Calculated properties

Crystal  Symmetry  System  Functional  Result
Li2Ga7  No. 160  -  G0W0@r²SCAN (with r²SCAN's spin-orbit coupling added)  theoretical least direct gap by G0W0 with spin-orbit coupling 0.81 eV; theoretical excess of the least direct gap over the band gap by G0W0 with spin-orbit coupling 0.61 eV
Ba4Ag2O7  P21/c  -  r²SCAN+U  volume 17 Å³ per atom
Dy3Sc2S7  No. 12  (31-1) surface  DFT (r2SCAN)  surface energy 0.7 J/m²
Er2CTe  No. 166  temperature: 300  Boltzmann equation in r²SCAN+rVV10  mean width of the phonons, as a share of their frequency, at 300 K by the Boltzmann equation in r2SCAN 1.81 %; share of the lattice thermal conductivity that is tunnelling between modes at 300 K by the Boltzmann equation in r2SCAN 1.32 %
YBiO3  R3c  -  Boltzmann equation in r²SCAN  share of the lattice thermal conductivity that is tunnelling between modes at 300 K by the Boltzmann equation in r2SCAN 11.39 %; ratio of the best direction's lattice thermal conductivity to the worst's at 300 K by the Boltzmann equation in r2SCAN 1.03; lattice thermal conductivity in its worst direction at 300 K by the Boltzmann equation in r2SCAN 3.30 W/(m K); mean width of the phonons, as a share of their frequency, at 300 K by the Boltzmann equation in r2SCAN 4.08 %; mean lattice thermal conductivity in r2SCAN at 300 K 3.34 W/(m K)
Ta3Te2  No. 155  -  DFT (r2SCAN)  energy of formation 0.6 eV per atom
Cu2As  No. 129  -  r²SCAN+rVV10, from the optical spectrum  plasma energy of the free electrons 6.37 eV
Ti5Si3  P63/mcm  -  DFT (r2SCAN)  net moment 0.0 μB per atom